First-principles data

WNi2 [Immm], +2% biaxial strain in the (001) plane
functional: HSE
volume: 12.3 A^3/atom